First-principles data

monoclinic ZrTe$_{2}$S$_{6}$ (C2/m, No. 12) | TM (remark: doubtful) | mean electron mass 0.55 electron masses
tetragonal ordered In$_{0.2}$Ga$_{0.8}$P$_{0.6}$As$_{0.4}$ (I$\bar{4}$m2, No. 119) | mBEEF | mean electron mass 0.09 electron masses
orthorhombic ordered Cd$_{0.4}$Hg$_{0.4}$Zn$_{0.2}$S (Imm2, No. 44) | GGA-PBEsol | mean electron mass 0.06 electron masses
monoclinic SnPbSr$_{2}$O$_{6}$ (P2$_{1}$/c, No. 14) | vdW-DF-C09 | mean electron mass 0.52 electron masses
triclinic ZnBeI$_{3}$Br (P1, No. 1) | TASK | mean electron mass 1.13 electron masses
Pb3MgSnTe5 (R3m) | GGA-PBEsol (remark: doubtful) | mean electron mass 0.17 electron masses
rhombohedral ordered CaTe$_{0.25}$Se$_{0.75}$ (R$\bar{3}$m, No. 166) | TASK | mean electron mass 0.40 electron masses
triclinic PtSn$_{2}$Se$_{3}$S$_{3}$ (P1, No. 1) | r²SCAN | mean electron mass 0.47 electron masses
tetragonal AlGa$_{2}$BN$_{4}$ (P$\bar{4}$2m, No. 111) | LDA | mean electron mass 0.31 electron masses
orthorhombic HfCdAu$_{2}$Se$_{2}$Te$_{2}$ (Fmm2, No. 42) | r²SCAN | mean electron mass 0.50 electron masses
cubic HfZn$_{6}$O$_{8}$ (Fm$\bar{3}$m, No. 225) | HLE16 | mean electron mass 0.29 electron masses
tetragonal Y$_{2}$MgSiN$_{4}$ (I$\bar{4}$2m, No. 121) | GGA-PBEsol | mean electron mass 0.30 electron masses
trigonal ordered Cs$_{0.5}$Rb$_{0.5}$CdP (P$\bar{3}$m1, No. 164) | r²SCAN | mean electron mass 0.08 electron masses
SrZn2P2 (P-3m1) | LDA | mean electron mass 0.32 electron masses
orthorhombic SnCaSSe (Pmm2, No. 25) | r²SCAN (remark: doubtful: the gap is so narrow that the bands may be inverted) | mean electron mass 0.20 electron masses
tetragonal Li$_{5}$PTe (P4/mmm, No. 123) | GGA-PBEsol | mean electron mass 0.43 electron masses
ScInAl2N4 (C2/m) | AM05 | mean electron mass 0.57 electron masses
monoclinic ordered Zr$_{0.5}$Ti$_{0.5}$O$_{2}$Br$_{2}$ (C2, No. 5) | rVV10 (remark: doubtful) | mean electron mass 4.68 electron masses
Lu2AlGaW2O12 (P-3) | r2SCAN+D3(BJ)-ATM | mean electron mass 1.24 electron masses
rhombohedral ordered In$_{0.75}$Ga$_{0.25}$P$_{0.75}$Sb$_{0.25}$ (R3m, No. 160) | HISS | mean electron mass 0.10 electron masses
monoclinic ordered Sn$_{0.25}$Ge$_{0.25}$Si$_{0.5}$O$_{2}$ (P2/m, No. 10) | r²SCAN | mean electron mass 0.33 electron masses
rhombohedral AlGa$_{2}$B$_{2}$N$_{5}$ (R3m, No. 160) | vdW-DF-cx | mean electron mass 0.41 electron masses
RaHfO3 (Pm-3m) | LDA | mean electron mass 0.47 electron masses
trigonal ThLi$_{2}$Br$_{6}$ (P$\bar{3}$1m, No. 162) | SCAN (remark: doubtful) | mean electron mass 8.93 electron masses
LiZn2GaO4 (I-42m) | TASK | mean electron mass 0.35 electron masses
tetragonal ordered Mg$_{0.25}$Cd$_{0.25}$Zn$_{0.5}$O (I$\bar{4}$m2, No. 119) | TASK | mean electron mass 0.26 electron masses
InGeTe3 (P-31m) | rVV10 (remark: doubtful: the gap is so narrow that the bands may be inverted) | mean electron mass 0.15 electron masses
Ag3NbS2Te2 (Cmm2) | GGA-PBEsol | mean electron mass 1.01 electron masses
trigonal WMoAgCs$_{3}$O$_{8}$ (P3m1, No. 156) | rSCAN | mean electron mass 1.43 electron masses
monoclinic Y$_{2}$InSc$_{2}$N$_{5}$ (C2/m, No. 12) | optB88-vdW | mean electron mass 0.36 electron masses
trigonal ordered Cd$_{0.75}$Mg$_{0.25}$Se$_{0.75}$Te$_{0.25}$ (P3m1, No. 156) | LDA | mean electron mass 0.07 electron masses
orthorhombic AuAgBaSe$_{2}$ (Cmme, No. 67) | r²SCAN | mean electron mass 0.33 electron masses